HSE06 ΔSCF on r²SCAN+rVV10 geometries predicts that a surface Mg atom (bonded to 5 O, and to F of the adsorbate; 0.3 Å above the adsorbate-free surface's top heavy atom) beside reacted XeF2 (split into Xe (with no bond to the surface) and 2 × F (on Mg)) on clean MgO(100) (adsorbed at an areal density of 0.71/nm²) (remark: its lab check passed, but had no case like this; its calibration, in a metal, may not carry over; other products may be lower) has a Mg 2p3/2 core-level binding energy (CLBE, from the surface's pre-adsorption vacuum level, aligned to one measured peak) of 53.96 eV.

HSE06 ΔSCF on r²SCAN+rVV10 geometries gives a Mg atom (bonded to 3 C, and to 3 O of the surface) of intact adsorbed MgCp2 on (0001)-oriented α-Al2O3 with its surface hydroxylated to 15.3 bridging OH per nm² (adsorbed at an areal density of 0.73/nm²) (remark: its lab check passed, but had no case like this; partly dissociated, with a bond stretched by over 18%; its calibration, in a metal, may not carry over) a Mg 2p3/2 core-level binding energy (CLBE, from the surface's pre-adsorption vacuum level, aligned to one measured peak) of 53.90 eV.